Simulation summary

Task: estimate the r2SCAN+rVV10 result for the (101̄0) 180° domain wall in wurtzite Al₀.₆₃₀Sc₀.₃₇₀N (IDB* boundary (zigzag), random-alloy model with 216 sites, one configuration only).
Answer: mean Al bond length inside a domain 1.911 Å, mean Sc bond length inside a domain 2.087 Å, mean Al bond length at the domain wall 1.908 Å and mean Sc bond length at the domain wall 2.092 Å

Q: What does r2SCAN+rVV10 give for α-PbO₂-type TiO₂ with 4 Al and 4 Ta both substituting for Ti per 8 formula units (most stable of the configurations tested, unstressed P2/c structure) (remark: not checked against measurements; the α-PbO2-type cell's phonons weren't tested)?
A: The average bond length at the Al sites is 1.908 Å, the effective coordination number of Al is 6, the average bond length at the Ta sites is 1.973 Å and the effective coordination number of Ta is 5.6.

Q: What does r2SCAN+rVV10 give for Al-doped rutile TiO₂ with 2 Al replacing Ti and 1 O vacancy per 8 formula units (lowest arrangement found, (110) film strained 50% of the way to the lattice of RuO2, space group Cm) (remark: not checked against measurements)?
A: The average bond length at the Al sites is 1.881 Å, the smallest nearest-neighbor distance around Al is 1.792 Å, the effective coordination number of Al is 5.5, the greatest distance of any Al atom from its ideal site is 0.30 Å, the average bond length at the Ti sites is 1.933 Å and the smallest nearest-neighbor distance around Ti is 1.763 Å.

Task: estimate the r2SCAN+rVV10 result for the (101̄0) 180° domain wall in wurtzite Al₀.₇₉₆B₀.₂₀₄N (IDB* boundary (zigzag), random-alloy model with 216 sites, one configuration only).
Answer: mean Al bond length inside a domain 1.877 Å, mean B bond length inside a domain 1.646 Å, mean Al bond length at the domain wall 1.872 Å and mean B bond length at the domain wall 1.639 Å

Task: estimate the r2SCAN+rVV10 result for the (101̄0) 180° domain wall in wurtzite Al₀.₅₇₄Zn₀.₂₁₃Ti₀.₂₁₃N (IDB* boundary (zigzag), random-alloy model with 216 sites, one configuration only).
Answer: mean Al bond length inside a domain 1.896 Å, mean Zn bond length inside a domain 2.031 Å, mean Ti bond length inside a domain 1.929 Å, mean Al bond length at the domain wall 1.892 Å, mean Zn bond length at the domain wall 2.036 Å and mean Ti bond length at the domain wall 1.927 Å

Task: estimate the r2SCAN+rVV10 result for a perovskite cell of 4 SrTiO₃ units with co-substitution of 1 Sr by La and 1 Ti by Al (most stable candidate in the search, 0% biaxially strained (110) layer with P1 symmetry) (remark: not checked against measurements; for one orientation of the dopants; its symmetry isn't settled).
Answer: average bond length at the Al sites 1.916 Å, smallest nearest-neighbor distance around Al 1.912 Å, effective coordination number of Al 6, greatest distance of any Al atom from its ideal site 0.00 Å and greatest distance of any O atom from its ideal site 0.31 Å

Task: estimate the r2SCAN+rVV10 result for the (101̄0) 180° domain wall in wurtzite Al₀.₅₈₃Mg₀.₂₇₈Ta₀.₁₃₉N (IDB* boundary (zigzag), random-alloy model with 216 sites, one configuration only).
Answer: mean Al bond length inside a domain 1.907 Å, mean Mg bond length inside a domain 2.066 Å, mean Ta bond length inside a domain 1.961 Å, mean Al bond length at the domain wall 1.903 Å, mean Mg bond length at the domain wall 2.070 Å and mean Ta bond length at the domain wall 1.992 Å

Task: estimate the r2SCAN+rVV10 result for the (112̄0) 180° domain wall in wurtzite Al₀.₇₅₀Mg₀.₁₂₅Hf₀.₁₂₅N (armchair inversion domain wall, one random 240-site supercell).
Answer: mean Al bond length inside a domain 1.906 Å, mean Mg bond length inside a domain 2.051 Å, mean Hf bond length inside a domain 2.034 Å, mean Al bond length at the domain wall 1.902 Å, mean Mg bond length at the domain wall 2.037 Å and mean Hf bond length at the domain wall 2.033 Å

Q: What does r2SCAN+rVV10 give for Al-doped rutile TiO₂ with 2 Al replacing Ti and 1 O vacancy per 16 formula units (most stable candidate in the search, +1% biaxially strained (100) layer with P1 symmetry) (remark: not checked against measurements; the rutile cell can't hold a distortion that may lower it)?
A: The average bond length at the Al sites is 1.908 Å, the smallest nearest-neighbor distance around Al is 1.875 Å, the effective coordination number of Al is 6, the greatest distance of any Al atom from its ideal site is 0.07 Å, the average bond length at the Ti sites is 1.940 Å and the smallest nearest-neighbor distance around Ti is 1.756 Å.

Q: What does r2SCAN+rVV10 give for the (101̄0) 180° domain wall in wurtzite Al₀.₆₆₇Y₀.₃₃₃N (IDB* boundary (zigzag), random-alloy model with 216 sites, one configuration only)?
A: The mean Al bond length inside a domain is 1.931 Å, the mean Y bond length inside a domain is 2.270 Å, the mean Al bond length at the domain wall is 1.923 Å and the mean Y bond length at the domain wall is 2.246 Å.

Task: estimate the r2SCAN+rVV10 result for the (314̄0) 180° domain wall in wurtzite AlP (kinked IDB*, kink spacing 3½ cells, migrating by kink motion).
Answer: mean Al bond length inside a domain 2.368 Å, mean Al bond length at the domain wall 2.362 Å and mean bond length of Al at the moving wall's transition state 2.358 Å

Q: What does r2SCAN+rVV10 give for rutile-type TiO₂ with 1 substitutional Al on the Ti sublattice and 1 interstitial H per 8-formula-unit cell (film orientation: (110), in-plane lattice: clamped to IrO₂, space group: P1, configuration: lowest in energy found) (remark: not checked against measurements)?
A: The average bond length at the Al sites is 1.933 Å, the smallest nearest-neighbor distance around Al is 1.877 Å, the effective coordination number of Al is 5.9, the greatest distance of any Al atom from its ideal site is 0.04 Å, the average bond length at the Ti sites is 1.931 Å and the smallest nearest-neighbor distance around Ti is 1.806 Å.

Task: estimate the r2SCAN+rVV10 result for rutile TiO2 with 1 Al for Ti and 1 interstitial H in 8 formula units (lowest arrangement found, (101) film clamped to the lattice of MoO2, space group P1) (remark: not checked against measurements; for one orientation of the dopants).
Answer: average bond length at the Al sites 1.931 Å, smallest nearest-neighbor distance around Al 1.884 Å, effective coordination number of Al 5.8, greatest distance of any Al atom from its ideal site 0.04 Å, average bond length at the Ti sites 1.942 Å and smallest nearest-neighbor distance around Ti 1.782 Å

Task: estimate the r2SCAN+rVV10 result for the (213̄0) 180° domain wall in wurtzite Al₀.₁₆₇Ga₀.₈₃₃N (IDB* model, kink interval 2½ cells, step mechanism: kink motion, random configurations: 1, sites: 216).
Answer: mean Al bond length inside a domain 1.893 Å, mean Ga bond length inside a domain 1.943 Å, mean Al bond length at the domain wall 1.886 Å and mean Ga bond length at the domain wall 1.937 Å

Task: estimate the r2SCAN+rVV10 result for the 180° domain wall on (11-20) in wurtzite AlN (the armchair inversion boundary, at +4% biaxial strain across the polar axis).
Answer: mean Al bond length inside a domain 1.927 Å, mean Al bond length at the domain wall 1.924 Å and mean bond length of Al at the moving wall's transition state 1.937 Å

Q: What does r2SCAN+rVV10 give for the (101̄0) 180° domain wall in wurtzite Al₀.₄₁₇In₀.₅₈₃N (IDB* boundary (zigzag), random-alloy model with 216 sites, one configuration only)?
A: The mean Al bond length inside a domain is 1.919 Å, the mean In bond length inside a domain is 2.144 Å, the mean Al bond length at the domain wall is 1.912 Å and the mean In bond length at the domain wall is 2.137 Å.

Q: What does r2SCAN+rVV10 give for perovskite BaTiO3 with 1 Al for Ti and 1 Ta for Ti in 8 formula units (lowest arrangement found, stress-free, space group Cm) (remark: not checked against measurements)?
A: The average bond length at the Al sites is 2.000 Å, the smallest nearest-neighbor distance around Al is 1.987 Å, the effective coordination number of Al is 6, the greatest distance of any Al atom from its ideal site is 0.04 Å and the greatest distance of any O atom from its ideal site is 0.05 Å.